Calculated properties

Calculations on V12Ni3Ga4N4S (R3) with r²SCAN yield a density of 7.12 g/cm³, an energy above competing phases of 30 meV/atom, a cohesive energy of 5.09 eV/atom and a states at Fermi level of 0.45 per eV per atom.
Calculations on BiPtO₄ (bismuth platinum oxide) (R3̄) with r2SCAN+rVV10 yield a volume of 11.9 Å³/atom.